Calculated properties

Ti₂Sc₃Ge₃ (P6₃/mcm), ion: Ti, by: vacancy, directions: 1
functional: r2SCAN (on a learned potential's structures, which DFT didn't relax again where its forces were small, with any size correction from that potential's own relaxations)
migration energy for vacancy-mediated Ti diffusion along the most favorable pathway: 1.70 eV

TiHgTeO₆ (R3)
functional: DFT-r2SCAN
ρ_calc: 7.12 g/cm3
decomposition energy (negative if stable): 82 meV/atom
cohesive energy per atom: 4.30 eV per atom

Ni3Se8 (R-3)
functional: DFT-r2SCAN
remark: the magnetic order is undecided
magnetization M: 0.09 μB/atom

NaSr7Ir4Ta4O24 (P1), (100) surface
functional: DFT-r2SCAN
surface formation energy: 1.38 J m⁻²

Rb₃NaTe₂O₆ (P3̄)
functional: DFT-HSE06
theoretical bandgap energy: 4.79 eV

Li₃B₁₃N₁₃(201) (Pm)
functional: r2SCAN+rVV10
surface formation energy: 0.36 J m⁻²

Zr₁₀Ba₂Sb₂N₅ (I4̄m2)
functional: DFT-r2SCAN
shear elastic modulus: 45 GPa
Young's modulus (Y): 113 GPa

CdPtTi₆ (Pm3̄)
functional: DFT-r2SCAN
ρ_calc: 7.40 g/cm3
decomposition energy (negative if stable): 53 meV/atom
cohesive energy per atom: 4.68 eV per atom
DOS at E_F: 1.05 per eV per atom

NbHfC₂(101̄4) (R3̄m)
functional: DFT-PBEsol
work function Φ: 3.69 eV

Mg2Al4B2O11 (C2/c)
functional: DFT-r2SCAN
formation energy from the elements: -2.95 eV per atom

NbSiP (P4/nmm)
functional: DFT-r2SCAN
formation energy from the elements: -0.72 eV per atom

Pa₂O₃(OH)₄·5H₂O (C2)
functional: r2SCAN+rVV10
volume: 10.0 Å^3/atom